compound	theory	remark	conduction band offset ΔEc (positive if lower in ZnTe) [eV]	lab value
F-43m CdSe(110) on F-43m ZnTe(110)	HSE06	this method missed its lab check	-1.54	the interface of ZnTe with CdSe (zincblende): conduction band offset = 1.22 eV (in size, film, type II alignment, x-ray photoelectron spectroscopy)